HSE06+D3 run on La5Si3 (I4/mcm) finished: spin moment of La = 0.13 μB
r2SCANh run on La5Ge3 (P63/mcm) finished: spin moment of La = 0.16 μB
BEEF-vdW run on dhcp La (P63/mmc) finished: spin moment of La = 0.00 μB
r2SCAN+rVV10 run on C15 LaRu2 (Fd-3m) finished: spin moment of La = 0.03 μB, spin moment of Ru = 0.18 μB